Simulation summary

We ran r²SCAN on CoW3B3 (Cmcm) (r2SCAN structure, axes a < b < c) and found that its ballistic conductance per area (across the (111) plane) is 0.433 ×10¹⁵ S/m². When Pb3La5As (P63/mcm) (r2SCAN structure) is calculated with HSE06 (remark: its Fermi surface is small, so slight doping could change this greatly; this method found a gap on its coarse mesh, which may be false), the ballistic conductance per area (across the (0001) plane) is 0.0226 ×10¹⁵ S/m², the ballistic conductance per area (across the (10-10) plane) is 0.0175 ×10¹⁵ S/m², the ballistic conductance per area (across the (11-20) plane) is 0.0177 ×10¹⁵ S/m² and the ballistic conductance per area (across the (10-11) plane) is 0.0207 ×10¹⁵ S/m². We ran HSE06 on Cu4Zr3Si2 (P-62m) (r2SCAN structure) and found that its ballistic conductance per area (across the (0001) plane) is 0.235 ×10¹⁵ S/m², its ballistic conductance per area (across the (10-10) plane) is 0.227 ×10¹⁵ S/m², its ballistic conductance per area (across the (11-20) plane) is 0.226 ×10¹⁵ S/m² and its ballistic conductance per area (across the (10-11) plane) is 0.248 ×10¹⁵ S/m². We ran HSE06 on In3Rh (P42/mnm) (r2SCAN structure) and found that its ballistic conductance per area (across the (001) plane) is 0.205 ×10¹⁵ S/m², its ballistic conductance per area (across the (100) plane) is 0.170 ×10¹⁵ S/m², its ballistic conductance per area (across the (110) plane) is 0.160 ×10¹⁵ S/m², its ballistic conductance per area (across the (101) plane) is 0.181 ×10¹⁵ S/m² and its ballistic conductance per area (across the (111) plane) is 0.177 ×10¹⁵ S/m².